At the HISS level, V_O near the a-Al$_2$O$_3$/a-SiO$_2$ interface (at a depth of 1.2 Å in amorphous Al$_2$O$_3$ from interface 1, 3-fold coordinated by Al) (remark: one site in one model; a metastable level in HSE06; a nearby site is lower; a lower state of another sort isn't counted; includes a wider rearrangement of the stack; a lower structure may be missing; the same calculation in HSE06 missed its lab check) shows an E(+2/+1) − E$_V$, with E$_V$ of amorphous Al$_2$O$_3$ of 4.41 eV.